Simulation summary

When Bi₆S₄Se₂Te₃ in Cm is calculated with rev-vdW-DF2, the average volume per atom is 29.8 Å³ per atom.
When ZrTa₂Zn₃ in P4/mmm is calculated with DFT (r2SCAN), the N(E) within ~0.2 eV of EF is 0.463 states/eV per atom.
We ran DFT-PBEsol on AuCoCl3 in Cmc21 and found that its net spin moment is 0.60 Bohr magnetons per atom.
When Ba₃Sc₂Bi₄ in C2/m is calculated with evGW0@r2SCAN (remark: doubtful: the step to a band edge, which was taken from another method's bands, may not hold here), the computed band gap is 1.08 eV.
When Zr₂CoGe₂ in C2/m (pressurized to 5 GPa) is calculated with DFT-PBEsol, the N(E) within ~0.2 eV of EF is 0.586 states/eV per atom.
When CdCr2VO6 in R3 (+2% uniaxial strain along [11-20]) is calculated with DFT-PBEsol, the average volume per atom is 10.3 Å³ per atom.
When SiTe₂ in Pa-3 ([111] axis strained uniaxially by -1.6%) is calculated with hybrid DFT (HSE06), the N(E) within ~0.4 eV of EF is 0.466 states/eV per atom.
When Pb2HfZrO6 in P4/mmm is calculated with GW (G0W0@r2SCAN), the computed band gap is 2.79 eV.
We ran DFT (LDA) on NiAs-type PdTe and found that its bulk modulus B is 121 GPa.
We ran DD-r2SCANH on ordered AlAs₀.₈Sb₀.₂ in I-4 (uniaxial [001] strain of +2.25%, laterally clamped) and found that its computed band gap is 2.08 eV.
When C10H6Br2AuI4N2 in P-1 is calculated with rVV10, the average volume per atom is 18.0 Å³ per atom.
We ran DFT-PBEsol on Fe₅B₂Si in I4/mcm and found that its N(E) within ~0.4 eV of EF is 0.918 states/eV per atom, its electron spin polarization in an energy window around EF is -40.88 % and its maximum local spin moment is 1.858 μB.